Calculated properties

BaSr2Fe2O6 [I4/mmm], (101) surface, 11.3 Å film by r²SCAN (remark: not the ground state) -> mean distance to the closest neighbouring atom 2.092 Å, extent of the slab's atomic coordinates along the surface normal 11.10 Å, minimum distance between any two atoms 1.829 Å
TiAg2Al, (110) film, about 8 Å thick, with Ta for the outermost Ti by GGA-PBEsol -> mean distance to the closest neighbouring atom 2.668 Å, thickness t measured between outermost atomic centres 6.749 Å, nearest-neighbor distance between a substituted site and the rest of the film 2.730 Å
HfPt3Pd4 [Immm], (010) surface, 4.0 Å film by r²SCAN -> mean distance to the closest neighbouring atom 2.663 Å, extent of the slab's atomic coordinates along the surface normal 2.431 Å, minimum distance between any two atoms 2.589 Å
Al6Ag(11-20) surface [R-3m, #166], film 4.3 angstroms in thickness by r²SCAN -> mean distance to the closest neighbouring atom 2.772 Å, extent of the slab's atomic coordinates along the surface normal 2.924 Å, minimum distance between any two atoms 2.760 Å
orthorhombic ZnSnN2 [Pna21], (010) surface, 10.1 Å film by r²SCAN -> mean distance to the closest neighbouring atom 2.005 Å, extent of the slab's atomic coordinates along the surface normal 8.546 Å, minimum distance between any two atoms 1.903 Å
Zr6NO2 [Pnnm], (001) surface, 4.9 Å film by r²SCAN -> mean distance to the closest neighbouring atom 2.142 Å, extent of the slab's atomic coordinates along the surface normal 3.129 Å, minimum distance between any two atoms 2.092 Å
Ir4Ti4Zr5(110) surface [I4/m, #87], film 7.5 angstroms in thickness by r²SCAN -> mean distance to the closest neighbouring atom 2.619 Å, extent of the slab's atomic coordinates along the surface normal 6.732 Å, minimum distance between any two atoms 2.524 Å
WO2(110) surface [Fm-3m, #225], film 5.2 angstroms in thickness by r²SCAN -> mean distance to the closest neighbouring atom 2.053 Å, extent of the slab's atomic coordinates along the surface normal 3.511 Å, minimum distance between any two atoms 2.002 Å